Simulation summary

1. initially unpassivated silver (111) surface with hydrogen adsorbed to an areal density of 1.2 atoms/nm², 0.86 nm² cell: r²SCAN+rVV10 mean Bader charge on adsorbed H coordinated to 3 Ag at the fcc site -0.24 e, average H-Ag bond length for added H at an fcc hollow site bonded to 3 Ag 1.919 Å
2. α-quartz SiO2(10-10) with 7.6 vicinal silanols per nm², after adsorbing 4.6 HCl per nm², 1.31 nm² cell: r²SCAN+rVV10 mean Bader charge per added chlorine atom bonded to 1 H -0.43 e, average Cl–H bond length of added Cl bonded to 1 H 1.326 Å
3. diamond(100)-(2×1), with one H on each dimer atom, after replacing 1.0 H per nm² by F, 1.01 nm² cell: r²SCAN+rVV10 mean Bader charge per added fluorine atom bonded to 1 C -0.69 e, average F–C bond length of added F bonded to 1 C 1.401 Å
4. initially bare m-WO3(001) after adsorption of 1.8 HBr/nm², 1.08 nm² cell: r²SCAN+rVV10 mean Bader charge per added bromine atom bonded to 1 W -0.43 e, average Br–W bond length of added Br bonded to 1 W 2.494 Å
5. 4H-SiC(11-20), clean before adsorbing 11.2 Cl nm⁻², 1.07 nm² cell: r²SCAN+rVV10 (remark: a rebuilt layer, which a real surface needn't reach) mean Bader charge per added chlorine atom bonded to 1 Si -0.77 e, average Cl–Si bond length of added Cl bonded to 1 Si 2.044 Å
6. initially bare rutile TiO2(110), after replacing 7.8 O per nm² by S, 1.15 nm² cell: r²SCAN+rVV10 (remark: sensitive to the slab's thickness) mean Bader charge per added sulfur atom bonded to 3 Ti -0.91 e, average S–Ti bond length of added S bonded to 3 Ti 2.449 Å
7. Ge(111):H (one H per top Ge atom) after 4.8 nm⁻² of the H is displaced by Br, 1.25 nm² cell: r²SCAN+rVV10 mean Bader charge per added bromine atom bonded to 1 Ge -0.44 e, average Br–Ge bond length of added Br bonded to 1 Ge 2.324 Å
8. bare SrO-terminated tetragonal SrTiO3(001) after adsorption of 0.8 HCl per nm², 1.21 nm² cell: r²SCAN+rVV10 mean Bader charge per added hydrogen atom bonded to 1 O 0.57 e, average H–O bond length of added H bonded to 1 O 0.977 Å
9. otherwise bare amorphous InGaZnO4 slab carrying 3.4 adsorbed HF per nm², 1.16 nm² cell: r²SCAN+rVV10 (remark: a rebuilt layer, which a real surface needn't reach; one patch of a glass that a learned potential made) mean Bader charge per added hydrogen atom bonded to 1 O 0.62 e, average H–O bond length of added H bonded to 1 O 0.973 Å
10. S/TiN(100) with 16.8 S atoms nm⁻² adsorbed on the originally clean surface, 0.71 nm² cell: r²SCAN+rVV10 (remark: a rebuilt layer, which a real surface needn't reach; the slab may be too thin) mean Bader charge per added sulfur atom bonded to 4 Ti -1.03 e, average S–Ti bond length of added S bonded to 4 Ti 2.532 Å
11. a rearranged form of bare β-Si3N4(0001), after adsorbing 6.0 HF per nm², 1.50 nm² cell: r²SCAN+rVV10 (remark: a rebuilt layer, which a real surface needn't reach) mean Bader charge per added fluorine atom bonded to 1 Si -0.88 e, average F–Si bond length of added F bonded to 1 Si 1.594 Å
12. initially bare Co(0001), after adsorbing 14.3 Cl per nm², 0.63 nm² cell: r²SCAN+rVV10 (remark: a rebuilt layer, which a real surface needn't reach) mean Bader charge per added chlorine atom bonded to 3 Co -0.50 e, average Cl–Co bond length of added Cl bonded to 3 Co 2.345 Å